Formula	Case	Functional	Remark	Result
Ge vacancy near the SiO2/Si0.75Ge0.25(001) interface (Si0.75Ge0.25 strained to Si)	4.7 Å deep on the Si0.75Ge0.25 side of interface 2, site with 1 Ge and 3 Si bonds, EF = E_VBM(Si0.75Ge0.25), μ from Ge	DFT-HSE06	one site in one model; the defect moves or rebonds away from this site; not converged with the cell's size; not checked against measurements	ΔHf (q = -1) 3.92 eV
C_Si near the SiO2/4H-SiC polar-face interfaces (model 3)	3.2 Å into the 4H-SiC from interface 1, the Si face, (0001), of 4H-SiC against SiO2, at a site bonded to 4 C, Fermi level at the VBM of 4H-SiC, against graphite and Si	HISS	one site in one model; not checked against measurements	ΔHf (q = +1) 4.19 eV; ΔHf (q = 0) 4.52 eV; ΔHf (q = -1) 7.80 eV
Ni(acac) adsorbed on Al-terminated Ni2Al3(10-11)	acac: acetylacetonate	rev-vdW-DF2	this method missed its lab check	formation energy ΔEf with respect to solid nickel and gaseous CH4, H2O and H2 2.08 eV
c-CCCHCCH(O)CH/Ir(100)	-	optB88-vdW//rev-vdW-DF2	the same calculation in rev-vdW-DF2 missed its lab check	energy of formation from H2O(g), CH4(g) and H2(g) 7.67 eV
SiHCl2 on Si-terminated TaSi2(10-12) with 7.9 preadsorbed CH3 per nm²	supercell area of 1.53 nm²	r2SCAN+rVV10//rev-vdW-DF2	the same calculation in rev-vdW-DF2 missed its lab check on clean surfaces; the surface itself rearranges; the layer rearranges into a higher form than its reference, and a lower one may exist; an adsorbed state may be short-lived; the layer has a lower arrangement that the search missed	energy of formation from HCl(g), SiH4(g) and H2(g) -1.79 eV; adsorption energy relative to that on the clean surface (positive = destabilized) 0.78 eV
Pt(CH3C(O)CHC(CH2)O)(acac) adsorbed on Pt(111)	acac: acetylacetonate	RPBE//rev-vdW-DF2	the same calculation in rev-vdW-DF2 missed its lab check	formation energy ΔEf with respect to solid platinum and gaseous CH4, H2O and H2 14.76 eV
HCOO adsorbed on Rh(211) precovered with 5.6 Cl per nm²	1.07 nm² cell	r2SCAN+rVV10//rev-vdW-DF2	the same calculation in rev-vdW-DF2 missed its lab check on clean surfaces; the slab's lower magnetic state isn't used	energy of formation from H2O(g), CH4(g) and H2(g) 1.65 eV; adsorption energy relative to that on the clean surface (positive = destabilized) 0.88 eV
substitutional zinc (Zn_Hf) near the interface in an amorphous HfO2-on-InGa3Zn2O8 stack, both layers amorphous	1.3 Å from interface 2 into the amorphous HfO2 layer, 6 O neighbours, Fermi level at the valence-band maximum of amorphous InGa3Zn2O8, elemental references hcp Zn and hcp Hf	HISS	one site in one model; not converged with the cell's size; a hybrid's energy for a metal is a doubtful reference; not checked against measurements	ΔHf (q = +2) 5.99 eV; ΔHf (q = -2) 13.86 eV
interstitial H near the interface of HfO2 on Ga-terminated GaAs(001)	0.7 Å into the amorphous HfO2 from interface 2, the lower cation-terminated (001) face of GaAs against HfO2, bonded to 1 O at charge +1, bonded to 1 O at charge -1, Fermi level at the VBM of GaAs, against H2 molecules	DFT-r2SCAN	one site in one model; the H stays a proton, with its electrons on the stack's own atoms; not checked against measurements	ΔHf (q = 0) 0.42 eV; ΔHf (q = -1) 1.44 eV
Ni/Si-terminated NiSi(111) with adsorbed CN	-	r2SCAN+rVV10//rev-vdW-DF2	the same calculation in rev-vdW-DF2 missed its lab check	energy of formation from CH4(g), NH3(g) and H2(g) 2.24 eV
NH2/Ru(10-15) with 1.8 preadsorbed C6H5C2H5 per nm²	1.69 nm² cell, PhEt: ethylbenzene	optB88-vdW//rev-vdW-DF2	the same calculation in rev-vdW-DF2 missed its lab check on clean surfaces	formation energy with NH3(g) and H2(g) as reference states -1.10 eV
fluorine interstitial (F_i) in amorphous Ga-Zn oxide with Ga:Zn = 2:1	site where it relaxes to a fluoride ion in charge state -1, F coordinated to two Zn atoms at 1.87 and 2.02 Å, EF at the CBM, relative to ½F2	DFT-r2SCAN	a learned potential made the glass; not checked against measurements; one site in one model; includes a lasting rearrangement of the glass	charged-state formation energy (q = -1) -4.28 eV